Q: What does r2SCAN give for one B atom captured by the N monovacancy in TiN (No. 225) (6 Ti around B, vacancy creation plus B insertion, α-boron and elemental N reservoirs) (remark: not checked against measurements)?
A: The solution energy without ZPE correction is 2.57 eV.

Task: estimate the optB88-vdW//rev-vdW-DF2 result for the CH3CH–MoSi2(110) adsorption system (tetragonal substrate, molybdenum/silicon surface termination) (remark: the same calculation in rev-vdW-DF2 missed its lab check).
Answer: reaction energy of formation from gaseous CH4 and gaseous H2 1.20 eV

Q: What does scalar-relativistic r2SCAN give for the N + O system (two neutral atoms in free space) (spin-polarized (unrestricted), lowest state found)?
A: The difference between the numbers of majority- and minority-spin electrons at 0.25 Å is 3, the difference between the numbers of majority- and minority-spin electrons at 0.3 Å is 3, the difference between the numbers of majority- and minority-spin electrons at 0.35 Å is 1, the difference between the numbers of majority- and minority-spin electrons at 0.4 Å is 1, the difference between the numbers of majority- and minority-spin electrons at 0.45 Å is 1 and the difference between the numbers of majority- and minority-spin electrons at 0.5 Å is 1.

Task: estimate the optB88-vdW//rev-vdW-DF2 result for adsorbed AlHF2 on Ir(111) (remark: the same calculation in rev-vdW-DF2 missed its lab check; a bond is so stretched that an adsorbate may be little more than its pieces).
Answer: adsorption energy ΔE_ads (exothermic negative) -2.52 eV and energy of formation from Al(s), HF(g) and H2(g) -5.02 eV